Calculated properties

| crystal | space group | system | theory | ΔE_f [eV atom⁻¹] |
|---|---|---|---|---|
| Ba2Rh5Sn4 | Fmmm | - | DFT-r2SCAN | -0.60 |
| ScW7Mo24 | Fm-3m, cubic | - | DFT-r2SCAN | 0.00 |
| Hf16Mo16C31F | R3m, rhombohedral | no spin | DFT-r2SCAN | -0.55 |
| Cu2ZnGeTe4 | I-42m, tetragonal | - | DFT-HSE06 | -0.30 |